DFT results

SiO₂(101) (α-cristobalite, 4.9 single silanols/nm²), reaction Y-O-H* + Zr(NMe2)4 → Y-O-Zr(NMe2)3* + HNMe2 (next cycle's ligand exchange; following O-H* + YCp3 → O-Y(C5H5)2* + CpH and then O-Y(C5H5)2* + H2O → O-Y(C5H5)(OH)* + CpH and then O-Y(C5H5)(OH)* + H2O → O-Y(OH)2* + CpH; the grafted Y is bonded to three O and one OH of the surface), simulation box cross-sectional area: 1.63 nm2; RPBE//r2SCAN+rVV10 (remark: not checked against measurements; a surface group had already gained or lost an atom, unlike in the equation; the starting fragment isn't quite the equation's); adsorption energy prior to reaction (negative values indicate binding): -0.32 eV; energy of the separated products relative to the separated reactants: -0.61 eV; E(adsorbed products before desorption) − E(separated reactants): -0.81 eV; energy change on desorption of the product molecule (adsorbed → gas): 0.20 eV